r2SCAN+rVV10 run on C14H14N2S3 (P-1) finished: E_f = 0.02 eV atom⁻¹
r2SCAN+U run on FeInVF₆ (C2, #5) finished: E_f = -2.63 eV atom⁻¹
r2SCAN run on Pd₂AuGa (P4/mmm, #123) finished: E_f = -0.47 eV atom⁻¹
r2SCAN+rVV10 run on Cs2PuO5 (P4/mmm) finished: E_f = -2.12 eV atom⁻¹
r2SCAN run on FeNi2Zn (Cmmm) finished: E_f = -0.13 eV atom⁻¹
r2SCAN run on FrCOF₃ (P2₁/c, #14) finished: E_f = -2.12 eV atom⁻¹
r2SCAN run on SrRuZn₃ (Pm-3m, #221) finished: E_f = -0.13 eV atom⁻¹
r2SCAN run on La₃Mg₃AuIn₂ (P-62m, #189) finished: E_f = -0.58 eV atom⁻¹
r2SCAN run on TaNbVMo (Imm2) finished: E_f = -0.07 eV atom⁻¹
r2SCAN run on NbRuGa (P-62m, #189) finished: E_f = -0.44 eV atom⁻¹
r2SCAN+rVV10 run on C₁₇H₁₁Cl₂N₃Zn (P-1, #2) finished: E_f = -0.10 eV atom⁻¹
r2SCAN+rVV10 run on K2GeP2 (Ibam) finished: E_f = -0.49 eV atom⁻¹